| Compound | Space group | Case | Method | Remark | Result |
|---|---|---|---|---|---|
| BiCuW2O8 | P-1 | self-trapped electron | DFT (r2SCAN) | - | stabilisation energy of the self-trapped state 0.27 eV; E_c − E_t 0.92 eV; strain energy of the distorted lattice 0.65 eV |
| Cu2InAlSe4 | I-4 | self-trapped electron | DFT (r2SCAN) | no self-trapped carrier was found | stabilisation energy of the self-trapped state 0.00 eV |
| NaS2 | I-42d | self-trapped electron polaron | DFT (r2SCAN) | - | stabilisation energy of the self-trapped state 0.69 eV; E_c − E_t 1.81 eV; strain energy of the distorted lattice 1.12 eV |
| BaHfN2 | P4/nmm | self-trapped electron | DFT (r2SCAN) | no self-trapped carrier was found | stabilisation energy of the self-trapped state 0.00 eV |
| laurionite-type Ba(OH)I | - | hole self-trapping | r2SCAN+rVV10 | - | stabilisation energy of the self-trapped state 0.57 eV; energy level above the valence band maximum 1.69 eV; strain energy of the distorted lattice 1.12 eV; hopping energy barrier E_hop 0.13 eV |
| BaCa5Te6 | C2/m | self-trapped electron polaron | r2SCAN+rVV10 | no self-trapped carrier was found | stabilisation energy of the self-trapped state 0.00 eV |
| CsSbF6 | R-3 | hole self-trapping | DFT (r2SCAN) | - | stabilisation energy of the self-trapped state 1.59 eV; energy level above the valence band maximum 4.33 eV; strain energy of the distorted lattice 2.74 eV |
| monoclinic ZrO2 | P21/c | self-trapped electron polaron | DFT (r2SCAN) | - | stabilisation energy of the self-trapped state 0.10 eV; E_c − E_t 0.67 eV; strain energy of the distorted lattice 0.57 eV |
| BaCuSeF | P4/nmm | hole self-trapping | DFT (r2SCAN) | no self-trapped carrier was found | stabilisation energy of the self-trapped state 0.00 eV |
| AlTaO4 | C2/m | hole self-trapping | DFT (r2SCAN) | - | stabilisation energy of the self-trapped state 0.71 eV; energy level above the valence band maximum 2.07 eV; strain energy of the distorted lattice 1.36 eV; hopping energy barrier E_hop 0.22 eV |
| Ti3O3N2 | Cmcm | hole self-trapping | DFT (r2SCAN) | no self-trapped carrier was found | stabilisation energy of the self-trapped state 0.00 eV |
| LaSbS2Br2 | P21/c | self-trapped electron | r2SCAN+rVV10 | - | stabilisation energy of the self-trapped state 0.49 eV; E_c − E_t 1.43 eV; strain energy of the distorted lattice 0.94 eV; hopping energy barrier E_hop 0.35 eV |
| Bi2ZnZrO6 | R3 | self-trapped electron | DFT (r2SCAN) | - | stabilisation energy of the self-trapped state 0.66 eV; E_c − E_t 2.43 eV; strain energy of the distorted lattice 1.77 eV |
| InBr3 | R-3 | hole self-trapping | r2SCAN+rVV10 | - | stabilisation energy of the self-trapped state 0.57 eV; energy level above the valence band maximum 1.89 eV; strain energy of the distorted lattice 1.32 eV |
| MoO3 | P63/m | self-trapped electron | DFT (r2SCAN) | - | stabilisation energy of the self-trapped state 0.50 eV; E_c − E_t 1.38 eV; strain energy of the distorted lattice 0.88 eV; hopping energy barrier E_hop 0.17 eV |
| beta-ZrNBr | - | hole self-trapping | r2SCAN+rVV10 | no self-trapped carrier was found | stabilisation energy of the self-trapped state 0.00 eV |